Calculated properties

| formula | symmetry | system | functional | remark | result |
|---|---|---|---|---|---|
| ordered MgHf$_{0.5}$Zr$_{0.5}$Si | P$\bar{3}$m1, No. 164 | - | LAK | - | mean density of states in a window of roughly ±0.2 eV centred on E$_F$ 0.561 states/eV per atom |
| α-Ti | P6$_3$/mmc, No. 194 | +1.5% (0001) biaxial strain | PET-MAD-S 1.6 (machine-learned potential) | - | total energy per atom referenced to zero strain 5.017 meV per atom; average in-plane stress (σ$_{xx}$ + σ$_{yy}$)/2 (tensile > 0) 3.047 GPa |
| Cs2RbBiF6 | Fm-3m | - | HSE06@PBE | - | computed electronic band gap 6.1 eV |
| ordered Cd$_{0.2}$Zn$_{0.8}$S | P3m1, No. 156 | - | mBJ | - | hole eff. mass (directional harmonic avg.) 0.884 m0 |
| NbZrTa$_2$O$_8$ | P$\bar{4}$m2, No. 115 | - | MACE-MPA-0 (machine-learned potential) | - | average volume per atom 11 Å^3/atom |
| PbFe2TiO6 | R3 | - | revPBE | - | highest spin moment of any atom 3.682 Bohr magnetons |
| Fe5Ga3Al2 | C2/m | - | r2SCAN | doubtful: it includes the strain energy of another functional's geometry | E$_f$ -0.1 eV per atom |
| CoMn | R$\bar{3}$m, No. 166 | - | PBEsol | doubtful: the cells may be in different spin or electronic states, so their differences needn't come from the stated change | spin polarization near the Fermi level -2.19 % |
| KLaSn2O6 | P4/mmm | -2% uniaxial strain along [001] | PBE+D3(BJ) | doubtful | hole eff. mass (directional harmonic avg.) 1.899 m0 |
| CaPbZr$_2$S$_6$ | Pmm2, No. 25 | - | PBEsol | - | unit cell dimension a 4.889 Å; unit cell dimension b 9.807 Å; c-axis lattice parameter 5.207 Å; density ρ 4.138 g/cc; mean nearest-neighbour distance 2.509 Å |
| TiNi | Pmma | at 9 GPa | PBEsol | - | mean density of states in a window of roughly ±0.2 eV centred on E$_F$ 1.000 states/eV per atom; average electron speed at the Fermi level 2.841 10⁵ m/s; enthalpy difference with respect to the CsCl-type structure -39.81 meV per atom |
| Cs$_2$LiLuCl$_6$ | R$\bar{3}$m, No. 166 | -1.2% axial strain in the [11$\bar{2}$0] direction | LDA | - | conduction-band effective mass 1.10 m0 |